First-principles data

According to PBEsol on rescaled r²SCAN geometries, brittle cleavage along a (111) sheet of S solutes occupying Cu lattice sites in copper (Fm-3m) (S areal density 9.04 nm⁻², i.e. 1 per 2 in-plane primitive cells, uncharged cell, interlayer spacing 2.06 Å at the cut) (remark: not checked against measurements) has a W_sep(with S) − W_sep(pure) per S atom for rigid cleavage of -1.19 eV, a maximum traction under rigid separation (estimated at the r2SCAN peak-traction opening) of 12.0 GPa and an estimated change in peak cohesive stress (σ_max − σ_max,pure)/σ_max,pure at the r2SCAN peak-traction opening of -49.0 %.

According to r²SCAN+rVV10 on r²SCAN geometries, cleavage through a sheet of S on N sites in the (10-10) plane of AlN (P63mc) (wurtzite structure, 1.62 S per nm² or 1 per 4 primitive cells of the plane, neutral cell, cut between atomic planes 1.79 Å apart, with Al and N outermost on both sides) (remark: not checked against measurements) has a W_sep(with S) − W_sep(pure) per S atom for rigid cleavage of -3.64 eV, a maximum traction under rigid separation (estimated at the r2SCAN peak-traction opening) of 41.1 GPa and an estimated change in peak cohesive stress (σ_max − σ_max,pure)/σ_max,pure at the r2SCAN peak-traction opening of -9.3 %.